Computed values

Formula  Case  Method  Remark  ¹¹B isotropic HFCC [MHz]  A_dip(¹¹B) (A∥ = A_iso + 2A_dip) [MHz]
cubic BN  B-site Mn, charge +2, spin 1, about Td symmetry, nucleus: B with 4 N at 1.54 to 1.58 Å, 2.63 Å from the atom with the most spin, mean of 12 alike  hybrid DFT (HSE06)  in a test radical the isotropic part was over 25% off the all-electron value  7.22  1.76